{"formula": "Al-doped SiGe (F-43m, 2.2×10²⁰ cm⁻³, 0.926% of Si sites substituted)", "case": "ordered alloy phase, periodic dopants in the neutral charge state, undoped r2SCAN lattice vectors, spin-orbit effects omitted", "xc": "LAK on r2SCAN geometries", "remark": "the same calculation in HSE06 missed its lab check", "optical mass m_opt of the pristine host in the rigid-band approximation (RBA) at equivalent hole doping [m_e]": 0.304, "bare plasma energy for the same number of holes in the rigid bands of the undoped host [eV]": 0.991}
{"formula": "F-43m 3C-SiC with 0.926% As occupancy of the C site (4.5×10²⁰ cm⁻³)", "case": "neutral dopants in a periodic supercell, undoped r2SCAN lattice parameters, without SOC", "xc": "LAK on r2SCAN geometries", "remark": "the same calculation in HSE06 missed its lab check", "optical mass for the same number of electrons added to the frozen bands of the undoped host [m_e]": 0.337, "unscreened ħω_p (undoped host, rigid bands, same electron concentration) [eV]": 1.35}
{"formula": "2H-WSe2 (P63/mmc) with Ta on 12.5% of the W sites (2.0×10²¹ cm⁻³)", "case": "bulk layered crystal, periodic array of neutral dopants, at the undoped r2SCAN+rVV10 lattice, no spin-orbit coupling", "xc": "r2SCAN on r2SCAN+rVV10 geometries", "remark": "the same calculation in HSE06 missed its lab check", "optical mass m_opt of the pristine host in the rigid-band approximation (RBA) at equivalent hole doping [m_e]": 0.904, "bare plasma energy for the same number of holes in the rigid bands of the undoped host [eV]": 1.75}
{"formula": "2H-MoSe2 (P63/mmc) with Ta on 12.5% of the Mo sites (2.0×10²¹ cm⁻³)", "case": "bulk layered crystal, periodic array of neutral dopants, at the undoped r2SCAN+rVV10 lattice, no spin-orbit coupling", "xc": "TASK on r2SCAN+rVV10 geometries", "remark": "the same calculation in HSE06 missed its lab check; the sampled k-points may miss some valleys", "hole optical effective mass (undoped host, same hole concentration, jellium background) [m_e]": 1.03, "unscreened Drude plasma frequency of the pure host with equivalent jellium-compensated hole doping [eV]": 1.64}
{"formula": "heavily doped Si (Fd-3m) with As substituting for 1.85% of the host atoms (9.2×10²⁰ cm⁻³)", "case": "neutral dopants in a periodic supercell, undoped r2SCAN lattice parameters, without SOC", "xc": "HSE06 on r2SCAN geometries", "remark": "this method missed its lab check", "optical mass for the same number of electrons added to the frozen bands of the undoped host [m_e]": 0.355, "unscreened ħω_p (undoped host, rigid bands, same electron concentration) [eV]": 1.89}
{"formula": "cubic SiC (3C, F-43m) with 6.25% of the carbon atoms replaced by nitrogen (3.0×10²¹ cm⁻³)", "case": "neutral dopants in a periodic supercell, undoped r2SCAN lattice parameters, without SOC", "xc": "HSE06 on r2SCAN geometries", "remark": "this method missed its lab check", "optical mass for the same number of electrons added to the frozen bands of the undoped host [m_e]": 0.402, "unscreened ħω_p (undoped host, rigid bands, same electron concentration) [eV]": 3.22}
{"formula": "2H-MoSe2:P (P63/mmc, [P] = 5.0×10²⁰ cm⁻³, 1.56% of Se sites)", "case": "layered crystal in bulk form, neutral dopant superlattice, r2SCAN+rVV10 cell parameters of the undoped host, SOC excluded", "xc": "r2SCAN on r2SCAN+rVV10 geometries", "remark": "the same calculation in HSE06 missed its lab check", "optical mass m_opt of the pristine host in the rigid-band approximation (RBA) at equivalent hole doping [m_e]": 0.997, "bare plasma energy for the same number of holes in the rigid bands of the undoped host [eV]": 0.835}
{"formula": "3C-SiC (F-43m) with Bi on 1.56% of the C sites (7.6×10²⁰ cm⁻³)", "case": "periodic array of neutral dopants, at the undoped r2SCAN lattice, no spin-orbit coupling", "xc": "r2SCAN", "remark": "the same calculation in HSE06 missed its lab check", "optical mass for the same number of electrons added to the frozen bands of the undoped host [m_e]": 0.343, "unscreened ħω_p (undoped host, rigid bands, same electron concentration) [eV]": 1.74}